## bare ruthenium(0001), full inhibitor layer of 1-hexene (bound by BuCHCH2 → C6H11* + ½ H2), 1.57 nm² supercell, coverage of 4.4 molecules/nm²
rev-vdW-DF2//r2SCAN+rVV10 results
remark: r2SCAN+rVV10 missed its lab check on layers' densities and losses; the full layer's count is a toss-up
mean reaction energy per molecule: -1.29 eV
reaction energy of putting back the most weakly held molecule: -1.17 eV

## ZrO₂ in the tetragonal P42/nmc phase with 12.5% gallium and 12.5% niobium substitution on the cation sublattice, σ = 0, single SQS configuration, Zr₂₄Ga₄Nb₄O₆₄
HSE06 on r2SCAN+rVV10 geometries results
remark: not checked against measurements; the tetragonal cell is distorted, and is tetragonal only on average
calculated band gap (counting any defect levels): 4.57 eV

## the gas-phase ion-pair formation e⁻ + GeCl2(OH)2 → GeCl(OH)2⁺ + Cl⁻ + e⁻
PBE0-D3(BJ)//ωB97X-D3(BJ) results
remark: not checked against measurements
thermochemical threshold energy at 0 K: 8.42 eV

## amorphous In-Ga-Zn oxide (In:Ga:Zn = 1:3:2), Ga atom (bonded to 4 O at 1.84 to 1.95 Å), defect-free, quenched sample 3
r2SCAN meta-GGA results
remark: such values missed their lab check; a learned potential made the glass
quadrupole coupling C_Q of ⁷¹Ga: 18.6 MHz
field-gradient asymmetry η: 0.23

## intact O₂ molecule in the interstitial space of amorphous In–Ga–Zn oxide (In/Ga/Zn = 10/1/1), adjacent to a void, where the 0 charge state is a spin-triplet O₂ molecule with one O coordinated to Zn at 2.49 Å and the other to no cation, EF at the conduction band edge, with respect to gaseous O₂
DD-PBE0 results
remark: a learned potential made the glass; not checked against measurements, and a related check on crystals missed; without dispersion; one site in one model
formation energy (charge 0): 1.03 eV

## threefold-coordinated Si atom (Si_3≡Si•) near the interface of ZrO₂/SiO₂ on Si(001), d = 0.7 Å into Si, interface 4: lower Si(001)/SiO₂
TASK results
remark: one site in one model; the same calculation in HSE06 failed its lab check
transition level above valence band of Si (0/-1): 0.65 eV

## the gas-phase ligand exchange MoF5 + BH3 → MoHF4 + BH2F
transition-state theory with Eckart tunneling on ωB97M-V//ωB97X-D3(BJ) results
remark: not checked against measurements; in ωB97M-V at 300 °C it's limited by collisions, so only an upper bound; overstated, as the saddle lies below the reactants
log10 of the reaction probability per collision (100 °C, high-pressure limit): 0.0
log10 of the reaction probability per collision (200 °C, high-pressure limit): 0.0
log10 of the reaction probability per collision (300 °C, high-pressure limit): 0.0
log10 of the reaction probability per collision (400 °C, high-pressure limit): 0.0

## bond scission of adsorbed HCN that gives CN* and H* on iridium (211)
r2SCAN+rVV10//rev-vdW-DF2 results
remark: not checked against measurements
reaction energy (each species adsorbed separately): -0.54 eV

## thermal ALD growth of Rh on the Rh(111) surface by alternating pulses of (η5-C5H5)Rh(C2H4)2 and O₂, doses: 10 Pa for 2 s then 100 Pa for 10 s, with 5 s purges
a mean-field microkinetic model on optB88-vdW//rev-vdW-DF2 (worse than guessing on published processes) results
remark: this model missed its lab check; the model has no sink for the precursor's carbon, so any that stays limits growth
lowest temperature of the ALD window (scanned from 50 to 400 °C): 150 °C

## gas-phase dissociative electron attachment e⁻ + AsH2(OEt) → AsH2⁻ + OEt
B2GP-PLYP-D3(BJ)//ωB97X-D3(BJ) results
remark: not checked against measurements; a structure keeps a stray imaginary mode
thermochemical threshold energy at 0 K: 1.72 eV

## gaseous Mo(NtBu), name: (tert-butylimido)molybdenum
B2GP-PLYP-D3(BJ)//ωB97X-D3(BJ) results
remark: not checked against measurements; spin-contaminated
anion vertical detachment energy: 0.89 eV

## InGaZnO₄ in a low-density amorphous state at 5.53 g/cm³, O atom (bonded to 2 Ga and 1 Zn; 3.69 Å from the defect) at interstitial H (charge -1; as H on metal; nearest metals Zn at 1.6 Å, Ga at 2.0 Å, Zn at 3.0 Å, Zn at 3.1 Å and In at 3.2 Å)
r2SCAN meta-GGA results
remark: not checked against measurements; a learned potential made the glass; usually not the lowest form at this charge; without the cell's charged background, about 0.2 eV higher per unit of positive charge; with the core hole its sign may differ
initial-state O 1s binding-energy shift (relative to its element's mean in the defect-free film): -0.18 eV
initial-state O 1s binding-energy shift (relative to the same atom without the defect): -0.17 eV